First-principles data

[DFT (r2SCAN)] excess Ru atom dissolved in porous OSG (SiCOH) at two methyl groups per three Si, charge +1, mean over cells (remark: not checked against measurements; the glass is a bond-switching model): activation barrier for moving 10 Å from the ground-state site = 0.77 eV
[DFT (r2SCAN)] 4H-SiC, Fᵢ-Al(Si) pair, 4H polytype, charge 0, on the Si site with 4 C at 1.88 to 1.89 Å, atom: F with 1 C at 1.46 Å and 1 Al at 1.72 Å, part of the defect: ground-state Bader charge of F = -0.79 e
[r2SCAN ΔSCF on r2SCAN+rVV10 geometries] (001)-oriented anatase TiO₂ after surface hydroxylation (4.7 × 10¹⁴ terminal OH groups/cm²), surface Ti atom (bonded to 6 O; 1.5 Å below the adsorbate-free surface's top heavy atom) beside intact adsorbed BuPO3H2, coverage 0.78 per nm² (remark: its lab check passed, but had no case like this; the real surface's full reconstruction is left out; less sure for a transition metal in a compound): Ti 2p3/2 binding energy shift relative to the substrate peak = -0.44 eV, initial-state Ti 2p3/2 chemical shift referenced to the substrate signal = -0.80 eV, final-state relaxation term in BE(Ti 2p3/2) − BE(substrate Ti 2p3/2) = 0.36 eV
[r2SCAN with semicore states] amorphous Ga-Zn oxide (Ga:Zn = 1:1), Zn atom (bonded to 5 O at 1.97 to 2.22 Å), defect-free, quenched sample 4 (remark: such values missed their lab check; a learned potential made the glass): ⁶⁷Zn quadrupole coupling constant (C_Q) = -15.0 MHz
[HSE06 on r2SCAN geometries] BAs [No. 216], Au_B at the As core of the 30° Shockley partial dislocation, Burgers vector 1/6⟨112⟩, line along ⟨110⟩, glide plane (111), core structure: glide set, with its core atoms paired along the line, one defect per 13.5 Å of line (remark: the same calculation in r2SCAN missed its lab check in Si): E_b to the dislocation (E_b > 0 attractive), E_F at midgap, q_core = 0, q_bulk = -1 = 2.02 eV, defect–dislocation binding energy for q = 0, positive for attraction = 2.24 eV, defect–dislocation binding energy for q = -2, positive for attraction = 2.40 eV
[PBE0-D3(BJ)//ωB97X-D3(BJ) (ωB97X-V for some structures)] gas-phase ligand exchange between MoF₅ and SiH₂Cl₂ to form MoHF₄ and SiHCl₂F (remark: not checked against measurements): activation enthalpy at 298 K relative to the separated reactants on the doublet surface = 32.4 kJ/mol
[r2SCAN ΔSCF on r2SCAN+rVV10 geometries] pristine monoclinic HfO₂(001), surface Hf atom (bonded to 4 O, and to O of the adsorbate; 0.7 Å below the adsorbate-free surface's top heavy atom) beside intact adsorbed AlMe2(OiPr), coverage 0.95 per nm² (remark: its lab check passed, but had no case like this; the surface is metastable, as it has a lower form; at best metastable, as a reacted form is lower; a bond of the surface opens; less sure for a transition metal in a compound): Hf 4f7/2 binding energy shift relative to the substrate peak = 0.00 eV, initial-state Hf 4f7/2 chemical shift referenced to the substrate signal = -0.21 eV, final-state relaxation term in BE(Hf 4f7/2) − BE(substrate Hf 4f7/2) = 0.21 eV
[ωB97X-D3(BJ)] transition state of the gas-phase protolysis MnCp2 + HCl → MnCpCl + CpH, sextet path: interatomic distance R(H-C) of the incipient bond = 1.90 Å, forming-bond H-C Mayer BO = 0.12
[ωB97M-V/SMD//B3LYP-D4] HF₂⁻-induced splitting of Ti(OH)₃-OTi(OH)₃ (TiO₂ model cluster) at its Ti–O bond under aqueous conditions, 1 further explicit water, etchant at 1 mol/L, a path on which the metal first binds the new group (remark: this method missed its lab check; includes the metal's uptake of water; the metal may hold too few waters; with so few waters the separated reactants lie too high, so the etchant seems too reactive; forms with a further bridge, which can be much lower, were left out): electronic energy ΔE of the product complex referenced to the free reactants = -112.8 kJ/mol
[r2SCAN+rVV10] initially bare Ag(111), after adsorbing 4.6 N per nm², 0.86 nm² cell (remark: a rebuilt layer, which a real surface needn't reach): number of broken back bonds per cell = 14
[harmonic transition-state theory on RPBE//rev-vdW-DF2] H₂O* dissociation to OH* and H* on Ru(0001) with 1.9 preadsorbed methylcyclopentadienyl groups per nm², 1.59 nm² cell (remark: any barrier to entering the layer is left out): decadic logarithm of the reactive sticking coefficient at 300 °C in the absence of blocking by the layer = -7.7
[DFT (r2SCAN)] c-In₂O₃, Si(In)-Al(In) pair, in its lowest form at each charge (remark: not checked against measurements): min eig(P_ij), elastic dipole tensor, q = +1, E_F − E_VBM = 0 (positive for expansion) = -24.8 eV, intermediate principal component of the defect elastic dipole in charge state +1, Fermi energy at the valence-band maximum, positive for a defect that expands the host = -21.6 eV, P_max(q = +1, E_F = E_VBM), largest eigenvalue of the elastic dipole tensor (positive = expansion) = -11.3 eV